- Br6GaK [#1]: DFT-PBEsol lowest zone-center optical phonon frequency (negative if imaginary) 15.66 cm-1
- Al2MgO4 [#160], -2.4% uniaxial strain along [11-20]: DFT-HSE06 cell parameter along the c axis 56.18 Å, ρ_calc 3.632 g cm⁻³, ⟨dNN⟩ 1.886 Å, minimum first-shell distance around Al 1.797 Å, longest Al bond length in the first coordination shell 2.062 Å, mean transverse normal strain 0.620 %; vs measured: unstrained Al2MgO4 (spinel, Fd-3m): density = 3.578 g/cm³ (71.7 wt% Al2O3)